Computed values

With RPBE at r2SCAN's lattice, we obtain for a chlorine–scandium defect pair (Cl_C–Sc_Si) in 4H-carborundum (4H polytype, charge -2, C1 symmetry) a length of the shortest Cl–Si bond at the defect center of 2.174 Å.